Simulation summary

[r2SCAN+U+rVV10] TiGeO₃ (R3̄, #148): layer thickness between outermost atomic planes = 4.07 Å, single-layer strain on separation from the parent crystal = 0.0 %, stacking period per layer in the parent crystal = 6.45 Å, minimum interlayer atom–atom distance = 3.73 Å
[r2SCAN meta-GGA] CaLa₂Ag₃ (001) (P4/mmm, #123), top layer a half-occupied layer of Ca, then Ag: surface relaxation Δz of the outer Ca atoms (relative to the slab center, outward positive) = -0.35 Å
[r2SCAN meta-GGA] LaCuAl₃ (112) (I4mm, #107), top layer Cu, then LaAl₂: electron work function = 3.66 eV
[r2SCAN+rVV10] CuIn₃P₂Te₂ (001) (P4̄m2, #115), top layer a half-occupied layer of Cu, then Te: surface relaxation Δz of the outer Cu atoms (relative to the slab center, outward positive) = -1.35 Å
[r2SCAN with HSE06 band edges] SrZnSn(PO4)2 (P-1), O vacancy, site 2i at 0.17 0.49 0.39, in the growth that favours it most (remark: further charges may be stable): formation energy for E_F in the middle of the band gap = 1.87 eV
[r2SCAN+rVV10] C₁₂H₁₀N₂O₄SZn (C2/c, #15): hull distance = 241 meV atom⁻¹, cohesive energy E_c = 5.03 eV/atom, density = 1.92 g/cm³
[r2SCAN meta-GGA] Bi₃SbO₇ (P1̄, #2), neutral missing O atom (v(O)), O-rich chemical potentials, position 2i, (x, y, z) = (0.27, 0.05, 0.94): unrelaxed defect formation energy = 3.71 eV, variation of the total magnetic moment = 0.0 μ_B
[r2SCAN+rVV10] cadmium sulphide (011̄2) (R3m, #160), top layer a half-occupied layer of S, then Cd, from the bulk band edges: ionization potential (IP) = 6.82 eV; vs experimental value: CdS (P63mc): ionisation energy 7.21 eV